DFT results

Si(110), with one H on each top Si atom, etch step (*Si)(*SiH)2Si• + IF5(g) → (*Si)(*SiH)2SiF + IF4(g) (the dangling bond taking F from IF5), 1.25 nm² cell; RPBE//r2SCAN+rVV10 (remark: not checked against measurements); energy of adsorption before reaction (negative = favourable) 0.04 eV; ΣE(isolated products) − ΣE(isolated reactants) -1.95 eV
α-cristobalite SiO2(101) (Si-H density 4.9 nm⁻²), O atom (in HO2; bonded to H and O; donating an H bond to O) of reacted O3 (split into OH (with H from the slab, on Si) and HO2 (with H from the slab, on Si)), at a coverage of 0.61/nm²; r2SCAN+rVV10 (remark: other products may be lower); oxygen–hydrogen bond length 0.97 Å; O–O bond length 1.47 Å; H···O distance as donor D in D–H···O 2.03 Å; height h above the top non-H atom of the adsorbate-free slab 1.3 Å
SiHI2 adsorbed on Ni/Si-terminated NiSi(111) precovered with 2.6 PF3 per nm², 1.16 nm² cell; optB88-vdW//rev-vdW-DF2 (remark: the same calculation in rev-vdW-DF2 missed its lab check on clean surfaces; an adsorbed state may be short-lived); formation energy relative to HI(g), SiH4(g) and H2(g) -2.57 eV; ΔΔE_ads vs. clean surface (positive = weaker binding) 0.23 eV
a-ZrSiO4, reaction Zr-O + NH3 → Zr-NH2 + H-O of one molecule with one Zr-O bond, final state of the reaction at one typical site: 1.99 Å bond, attacked Zr with 6 O neighbors, leaving O with 3 Zr neighbors, angles to the bond 107° and 119°; r2SCAN+rVV10 (remark: a learned potential made the glass; other bonds change too; the attacked bond doesn't fully break); Bader effective charge of the Zr being attacked 2.66 e; partial charge (Bader) on the leaving O -1.36 e; net Bader charge on the reacting molecule's N -1.41 e; AIM charge on the hydrogen atom being transferred 0.64 e
bare Rh(111), etch step CCl4(g) → CCl3 (on 2 Rh) + Cl (on 3 Rh), where the CCl3 is held only through its Cl, with no bond from its C to the surface (CCl4 breaking its C-Cl bond), 0.99 nm² cell; rev-vdW-DF2//r2SCAN+rVV10 (remark: not checked against measurements; a far lower form of the product probably exists; its electronic state is in doubt; r2SCAN+rVV10's magnetism here may be an artefact); reaction energy ΔEr from the isolated reactants to the product -1.23 eV
amorphous InGaO_x (In/Ga = 2/1), O atom (bonded to 3 In and 1 Ga; 3.13 Å from the defect) at an O vacancy (charge 0; the missing O was bonded to 2 In and 1 Ga; nearest metals In at 1.6 Å, Ga at 1.7 Å, In at 2.6 Å, In at 3.3 Å and In at 3.6 Å); HSE06 on r2SCAN geometries (remark: such values missed their lab check; a learned potential made the glass); nuclear quadrupole coupling constant C_Q of ¹⁷O 2.42 MHz
surface-hydroxylated m-HfO2(-111) (2.3 OH_t and 2.3 OH_br per nm²), Si atom (bonded to 2 C and Cl, and to O of the surface) of intact adsorbed SiMe2Cl2, at a coverage of 0.76/nm²; HSE06 ΔSCF on r2SCAN+rVV10 geometries (remark: its lab check passed, but had no case like this; partly dissociated, with a bond stretched by over 18%; at best metastable, as a reacted form is lower); BE(Si 2p3/2) relative to E_vac of the surface prior to adsorption (single-line experimental calibration) 107.29 eV
alpha-alumina, Zr-on-Al substitution paired with a Zn-on-Al substitution (ZrAl–ZnAl), charge -1, spin 1/2, about C1 symmetry, nucleus: Al with 6 O at 1.81 to 2.00 Å, 3.29 Å from the atom with the most spin; PBEsol on HSE06 geometries; ²⁷Al CQ -4.02 MHz; Voronoi atomic spin population ρ 0.007 electrons
HfZrO4 (space group Pc), W on Hf's site next to Y on Hf's site, polar orthorhombic phase, Hf and Zr in alternate (001) planes, charge -1, spin 1, about C1 symmetry, nucleus: Hf with 7 O at 2.05 to 2.25 Å, 3.53 Å from the atom with the most spin; PBEsol on HSE06 geometries; Voronoi atomic spin population ρ 0.004 electrons
Ti2AlC (space group P6_3/mmc), Au-on-Ti substitution (AuTi); PBEsol on r2SCAN geometries (remark: not checked against measurements); solution energy of Au relative to bulk Au and bulk Ti 3.09 eV
Si dangling bond bonded to three C atoms near the interface between nitrided SiO2 and the polar faces of 4H-SiC, 0.7 Å into the 4H-SiC from interface 1, the Si face, (0001), of 4H-SiC against nitrided SiO2, total charge 0, reaction: Si• + HCl → Si-Cl + H; HISS + transition-state theory with a kT/h prefactor (remark: one path at one site in one model; not checked against measurements); log10 of the zero-point-energy-corrected forward reaction frequency in Hz (s⁻¹) at 125 °C 10.8; log10 of the zero-point-energy-corrected forward reaction frequency in Hz (s⁻¹) at 400 °C 11.9; log10 of the reverse-reaction rate per second with zero-point vibrational energy correction, 125 °C 2.3; log10 of the reverse-reaction rate per second with zero-point vibrational energy correction, 400 °C 6.9
amorphous Ga-Zn oxide (Ga:Zn = 1:2), Zn atom (neighbours O at 1.90, 1.96 and 2.00 Å; H at 1.67 Å; nearest metal Zn at 3.01 Å; 1.67 Å from the defect) at interstitial H (charge -1; as H on metal; nearest metals Zn at 1.7 Å, Zn at 1.8 Å, Zn at 2.7 Å, Zn at 3.0 Å and Zn at 3.3 Å); LAK ΔSCF on r2SCAN geometries (remark: not checked against measurements; a learned potential made the glass; usually not the lowest form at this charge; includes a lasting rearrangement of the glass; without the cell's charged background, about 0.2 eV higher per unit of positive charge); ΔEB(Zn 2p) with respect to the pristine-film Zn average -0.46 eV
zinc blende gallium phosphide (space group F-43m), H interstitial paired with a Te-on-P substitution (H_i–Te_P), charge +1, spin 1/2, about Cs symmetry, nucleus: Ga with 4 P at 2.34 to 2.38 Å and 1 H at 2.56 Å, 3.92 Å from the atom with the most spin, mean of 2 alike; HSE06 hybrid DFT (remark: this charge is never the stable one); Voronoi atomic spin population ρ 0.034 electrons; s-orbital spin population in the atom's PAW sphere 0.015 electrons; atomic p spin population ρp (PAW sphere) 0.021 electrons; d-projected spin magnetization within the atom's PAW sphere 0.002 electrons
*CH3CH2OH → *CH2CH2OH + *H on (CH3)3CN*-precovered Mo(110), 2.9 (CH3)3CN* nm⁻², surface cell area 1.75 nm²; r2SCAN+rVV10//rev-vdW-DF2 (remark: not checked against measurements); energy of reaction with all species adsorbed separately -0.50 eV
2+/1+ couple of [Co(C5H7O2)(H2O)4] in water, ligand, in any protonation state: acetylacetonate; r2SCAN-D4/SMD//B3LYP-D4 with 12 explicit outer waters (remark: the method's mean absolute error on like measurements is 0.30 V); E°_red (vs. SHE) 0.49 V
Hf0.5Zr0.5O2 + 6.25 at.% Sr (cation basis), orthorhombic Pbca, antipolar, with 3.12% of O sites empty to balance the dopant charge, in-plane lattice fixed to the polar phase's (001) plane at 0% biaxial strain, most stable orientation of this phase, one Hf15Zr15Sr2O62 special quasirandom structure; r2SCAN+rVV10 (remark: not checked against measurements); calculated energy band gap (counting any defect levels) 4.3 eV
orthorhombic (Pca2_1) Hf0.5Zr0.5O2(001) ferroelectric capacitor with Mo(110) electrodes at zero bias, thickness 8 cation planes, ordered alloy, bcc Mo electrodes strained onto the film, abrupt single-domain, P with respect to cubic fluorite, polarized bottom→top, an extra H atom sitting between cation planes 1 and 2 counted from the bottom, one per 79 Å², no net cell charge, planes counted from the interface the polarization points away from; r2SCAN+rVV10 (remark: not checked against measurements); mean QTAIM charge of the cations in cation plane 7 2.66 e; mean QTAIM charge of the cations in cation plane 8 2.26 e
amorphous InGaO_x (In/Ga = 1/2), O atom (bonded to 3 In and 1 Ga at 1.93 to 2.56 Å), defect-free, melt-quenched sample 5; r2SCAN meta-GGA (remark: such values missed their lab check; a learned potential made the glass); nuclear quadrupole coupling constant C_Q of ¹⁷O 3.45 MHz; asymmetry parameter η of the electric field gradient tensor 0.47
InGaZnO4, recoiling O atom, layered, Ga/Zn-ordered structure, axes b < a < c, bonded to 3 In and 1 Zn, 182-atom cell at 0 K, kicked along [0.54 -0.85 1], 38° from pointing at a bonded neighbour, on a line that passes 0.7 Å from the O atom 4.7 Å ahead, one trajectory after a recoil of 18.8 eV; r2SCAN meta-GGA (remark: not checked against measurements); E_stored (relaxed defect configuration) 6.06 eV
gaseous PH(NEtMe)2, name: bis(ethylmethylamino)phosphine; PBE0-D3(BJ)//ωB97X-D3(BJ) (remark: not checked against measurements); vertical ionisation energy (VIE) 7.64 eV; adiabatic ionization potential 7.02 eV
reaction SiH4* + Cl* → SiH3* + HCl* on Si/Ti-terminated C54-TiSi2(131) (axes a < b < c); harmonic transition-state theory on optB88-vdW//rev-vdW-DF2 (remark: the same calculation in rev-vdW-DF2 missed its lab check on barriers; the path's real top is probably higher; probably too high; only an estimate, as no saddle converged; a reactant or product has no intact minimum); log10 of the forward rate constant in site⁻¹ s⁻¹ at 200 °C and unit coverages -5.9; log10 of the forward rate constant in site⁻¹ s⁻¹ at 300 °C and unit coverages -2.3; log10 of the forward rate constant in site⁻¹ s⁻¹ at 400 °C and unit coverages 0.2
outward B diffusion at Ru(10-10), 1.4 × 10¹⁴ B atoms/cm², migration from the most favorable site 2.15–4.3 Å deep to the most favorable one no deeper than 2.15 Å; r2SCAN+rVV10 on rescaled rev-vdW-DF2 geometries (remark: not checked against measurements); overall ΔE‡ (no ZPE correction) 1.98 eV
tetragonal rutile tin dioxide, Li interstitial (Li_i), net charge +1 per defect, number density 1 x 10^20/cm^3, scattering by free charge carriers excluded; r2SCAN + T-matrix and Boltzmann transport (remark: this method missed its lab check on dopants that give free carriers; the defect's scattering is probably a little low); mean phonon-defect scattering rate at 1.5 THz (force-constant perturbation only) 0.74 ns⁻¹; mean phonon-defect scattering rate at 2 THz (force-constant perturbation only) 2.9 ns⁻¹; mean phonon-defect scattering rate at 3 THz (force-constant perturbation only) 33 ns⁻¹; mean phonon-defect scattering rate at 4 THz (force-constant perturbation only) 27 ns⁻¹; mean phonon-defect scattering rate at 6 THz (force-constant perturbation only) 42 ns⁻¹; mean phonon-defect scattering rate at 8 THz (force-constant perturbation only) 65 ns⁻¹
MoO2Cl2 on Ge(110) terminated by one H atom per surface Ge atom, 0.74 intact molecules per nm²; ωB97M-V//r2SCAN+rVV10 (remark: not checked against measurements); ΔE_ads (negative means binding) -0.40 eV
Mo3Al (space group Pm-3n), Y on Al's site, rich limits set by the pure elements or spontaneous vacancies, ignoring other compounds; RPBE on r2SCAN geometries (remark: not checked against measurements); Y impurity formation energy in the Mo-rich limit, referenced to bulk Y 2.75 eV; Y impurity formation energy in the Al-rich limit, referenced to bulk Y 3.67 eV
oxygen vacancy (V_O) in the vicinity of the HfSiO4/Si(001) interface, 2.9 Å inside the a-HfSiO4 layer, measured from interface 2 at the lower Si (001) face, site with 3 Hf neighbours; HSE06 hybrid DFT (remark: one site in one model; one charge is only metastable; includes a wider rearrangement of the stack; the carrier is trapped on other atoms nearby; not converged with the cell's size; this method missed its lab check; includes rebonding); ΔQ (+1/0) 14.2 amu^½ Å
amorphous InGaZnO_x (In/Ga/Zn molar ratio 4/1/1), In atom (bonded to 6 O at 2.08 to 2.61 Å), defect-free, melt-quenched sample 7; HSE06 on r2SCAN geometries (remark: such values missed their lab check, which had only other elements; a learned potential made the glass); quadrupole coupling constant C_Q of ¹¹⁵In 278 MHz
wurtzite aluminum nitride, Sb-on-N substitution (SbN), spin magnetic moments of 0 and 1 μB in charge states +4 and +3, respectively, metastable in charge state +3; HSE06 + one-dimensional multiphonon theory (remark: one charge is never the lowest (negative U); the spin is unsure; a lower electronic state was found; an unsure charge correction; the repulsion is overstated; depends on where the coupling is taken; such values missed their lab check badly, and real capture can be far faster); direct multiphonon hole capture cross-section at 300 K, charge state +3 1e-22 cm²; direct multiphonon hole capture cross-section at 450 K, charge state +3 1.5e-21 cm²; hole capture coefficient Cp at 300 K by direct multiphonon capture, initial charge state +3 9.3e-16 cm³/s; activation energy of the hole capture cross section near 300 K for charge state +3 0.19 eV
OH-terminated m-ZrO2(-111) (4.5 bridging OH nm⁻²), Hf atom (in C6H17HfN2O; bonded to 2 N and O, and to 2 O of the surface) of the adsorbed product of the step O-Hf(NEtMe)3* + H2O → O-Hf(NEtMe)2(OH)* + HNEtMe (earlier: Hf(NEtMe)4 binds at O-H and loses NEtMe as HNEtMe), at a coverage of 0.75/nm²; r2SCAN ΔSCF on r2SCAN+rVV10 geometries (remark: not checked against measurements; the product may have lower forms; less sure for a transition metal in a compound); hafnium 4f7/2 photoemission binding-energy shift ΔEb, referenced to Hf bound to 4 N in tetrakis(ethylmethylamino)hafnium gas 0.19 eV; initial-state Hf 4f7/2 binding-energy shift with respect to Hf bonded to 4 N in the gas-phase Hf(NEtMe)4 molecule 0.91 eV; hafnium 4f7/2 core-level shift, final-state component, relative to Hf bonded to 4 N in gaseous TEMAH -0.72 eV
disilicon dinitride oxide (Si2N2O) (space group Cmc2_1), silicon–oxygen divacancy (VSi–VO), energetically preferred configuration in each charge state; HSE06 hybrid DFT (remark: the supercell may bias an open shell's anisotropy; not checked against measurements); lowest principal value of the elastic dipole tensor for q = -1, EF = E_VBM (positive = expansive) 3.1 eV; intermediate principal component of the defect elastic dipole in charge state -1, Fermi energy at the valence-band maximum, positive for a defect that expands the host 3.3 eV; maximum principal elastic dipole, charge -1, EF − E_VBM = 0 (positive for expansion) 9.9 eV
elementary step SiBr2CH3* → SiBrCH3* + Br* on Si-terminated MoSi2(10-11) (hexagonal phase); harmonic transition-state theory on optB88-vdW//rev-vdW-DF2 (remark: the same calculation in rev-vdW-DF2 missed its lab check on barriers; the surface itself rearranges; no saddle, as the path falls straight to the products); log10 of the site-normalized backward rate constant in s⁻¹ at unit coverages, 300 °C 4.6
Ir(111)-(2×2) with 0.25 ML of O in fcc sites, Co atom (bonded to 3 C and N, and to 2 Ir of the surface) of intact adsorbed Co(CO)3(NO), at a coverage of 0.98/nm²; r2SCAN ΔSCF on r2SCAN+rVV10 geometries (remark: its lab check passed, but had no case like this; partly dissociated, with a bond stretched by over 18%; its calibration, in a metal, may not carry over; at best metastable, as a reacted form is lower; less sure for a transition metal in a compound); Co 2p3/2 binding energy (referenced to the Fermi level, calibrated to one measured line) 779.47 eV